Simulation summary

CdBeSeTe (P3m1) | PBEsol | V/N: 25.0 Å³ per atom
Rh2MnTi (P4/mmm) | SevenNet-l3i5 (machine-learned potential) | V/N: 14.7 Å³ per atom
Ir2VNb (P4/mmm) | r²SCAN | V/N: 14.8 Å³ per atom
Y4CSb2 (Fmmm) | r²SCAN | V/N: 25.7 Å³ per atom
KCN6O2 (P-1) | HSE06 | V/N: 13.8 Å³ per atom
MoAl2O6 (P42/mnm) | PET-MAD-S 1.6 (machine-learned potential) | V/N: 9.6 Å³ per atom
Ag3Ti2 (P4/nmm) | PBEsol | V/N: 16.4 Å³ per atom
YKFr2Br6 (Fm-3m) | HSE06 | V/N: 42.0 Å³ per atom
Sc4Pd2AuIn (R-3m) | PBEsol | V/N: 18.9 Å³ per atom
Ga3CoZr2 (P63/mmc) | MACE-MPA-0 (machine-learned potential) | V/N: 16.0 Å³ per atom
Pd3Au5 (Cmmm) | EAM (force field) | V/N: 16.1 Å³ per atom
CuCeLaO4 (Cmcm) | MACE-MPA-0 (machine-learned potential) | V/N: 14.0 Å³ per atom
Pt3Cu2In (Cmmm) | PBEsol | V/N: 14.5 Å³ per atom
Ag2CaLi2P2 (R-3m) | r²SCAN+D4+SOC | V/N: 17.2 Å³ per atom
Mg3Au4Zn (P4/mmm) | PBEsol | V/N: 16.8 Å³ per atom
Ni3Ge (Pmmn) | r²SCAN | V/N: 11.0 Å³ per atom
ordered Na0.25Li0.75H3Si2O6 (P1) | MACE-MPA-0 (machine-learned potential) | V/N: 10.8 Å³ per atom
SnC6Si (I-4) | r²SCAN | V/N: 8.9 Å³ per atom
AlNi6Mn (P4/mmm) | r²SCAN | V/N: 11.1 Å³ per atom
InRu3Sc2 (Cmmm) | PET-OMAD-S (machine-learned potential) | V/N: 16.0 Å³ per atom
ThCr2Si2-type Ru2BaAs2 | r²SCAN | V/N: 21.5 Å³ per atom
AuLaS2 (Pmma) | PBEsol | V/N: 24.3 Å³ per atom
MoYN3 (P21/m) | HSE06 | V/N: 15.2 Å³ per atom
Zn2Sc2O5 (P-3m1) | SevenNet-l3i5 (machine-learned potential) | V/N: 11.8 Å³ per atom